Computed values

compound	space group	case	method	remark	result
gaseous Mg(EtCp)2	-	name: bis(ethylcyclopentadienyl)magnesium	G0W0@ωB97X-D3(BJ)//ωB97X-D3(BJ)	not checked against measurements	binding energy of the occupied level numbered 2 from the HOMO, degenerate sets counted once 8.7 eV; binding energy of the occupied level numbered 3 from the HOMO, degenerate sets counted once 8.8 eV; binding energy of the occupied level numbered 4 from the HOMO, degenerate sets counted once 12.1 eV; binding energy of the occupied level numbered 5 from the HOMO, degenerate sets counted once 12.4 eV; binding energy of the occupied level numbered 6 from the HOMO, degenerate sets counted once 12.8 eV; binding energy of the occupied level numbered 7 from the HOMO, degenerate sets counted once 12.9 eV
(2×1)-reconstructed Si(100) surface with each dimer atom capped by one Br	-	C atom (in C2H6Al; bonded to 3 H and Al; one of 2 alike) of reacted AlMe3 (split into C2H6AlBr (with Br from the slab, with no bond to the surface) and CH3 (on Si)), coverage 0.85 per nm²	HSE06 ΔSCF on r2SCAN+rVV10 geometries	not checked against measurements; other products may be lower	C 1s core-level shift with respect to C bound to 3 H and Al in gaseous TMA -0.77 eV
tantalum nitride	P-62m, no. 189	interstitial gallium diffusion	r2SCAN	-	Q_Bader(Ga), lowest-energy state -0.48 e; local magnetic moment on Ga in the most stable configuration 0 μB; defect-induced volume change upon relaxation, lowest-energy state 19.0 Å³; d_min(Ga-N) in the lowest-energy configuration 1.99 Å; d_min(Ga-Ta) in the lowest-energy configuration 2.33 Å
4H-silicon carbide	-	oxygen substituting for carbon adjacent to a silicon antisite on the carbon site, 4H polytype, charge +1, spin 1/2, on the hexagonal site of C and the quasi-cubic site of C, about Cs symmetry, nucleus: Si with 4 C at 1.85 to 1.88 Å, 2.93 Å from the atom with the most spin, mean of 2 alike	r2SCAN on HSE06 geometries	this charge is never the stable one	net spin within the atom's Voronoi cell 0.020 electrons